Calculated properties

1. Ca₇SnN₆ in Ibam: DFT (r2SCAN) density 3.40 g/cm3, energy relative to competing phases 32 meV per atom, energy of cohesion 4.21 eV per atom
2. HfCu2P2 in P-3m1: DFT (r2SCAN) density 8.03 g/cm3, energy relative to competing phases -64 meV per atom, energy of cohesion 4.90 eV per atom, electronic density of states at the Fermi level N(EF) 0.10 per eV per atom
3. Cu₂HgGeTeSe₃ in Cm: r2SCAN+rVV10 density 6.57 g/cm3, energy relative to competing phases 27 meV per atom, energy of cohesion 3.18 eV per atom
4. Mg₃In₂S₆ in P-3m1: DFT (r2SCAN) density 3.42 g/cm3, energy relative to competing phases 33 meV per atom, energy of cohesion 3.76 eV per atom
5. Ag₂ZnGeTeS₃ in Cm: DFT (r2SCAN) density 5.13 g/cm3, energy relative to competing phases 65 meV per atom, energy of cohesion 3.15 eV per atom
6. Ca₃Pt₂Ge₃ in Cmcm: DFT (r2SCAN) density 7.18 g/cm3, energy relative to competing phases 12 meV per atom, energy of cohesion 4.57 eV per atom, electronic density of states at the Fermi level N(EF) 0.46 per eV per atom
7. wolframite-type zinc tungstate: r2SCAN+U+rVV10 density 7.99 g/cm3; vs observed: density 7.87 g/cm³
8. AgIn₅Se₈ in P-42m: r2SCAN+rVV10 density 5.50 g/cm3, energy relative to competing phases 5 meV per atom, energy of cohesion 3.33 eV per atom
9. barium superoxide in C2/c: r2SCAN+rVV10 density 4.75 g/cm3, energy relative to competing phases 47 meV per atom, energy of cohesion 4.00 eV per atom
10. Na₂SrI₄ in Cmmm: r2SCAN+rVV10 density 3.97 g/cm3, energy relative to competing phases 13 meV per atom, energy of cohesion 3.09 eV per atom
11. La₁₆Ni₇MnIr₈O₄₈ in P-1: r2SCAN+U density 8.31 g/cm3, energy relative to competing phases 11 meV per atom
12. FePb₂ in I4/mcm: DFT (r2SCAN) density 11.33 g/cm3, energy relative to competing phases 288 meV per atom, energy of cohesion 3.14 eV per atom, electronic density of states at the Fermi level N(EF) 0.56 per eV per atom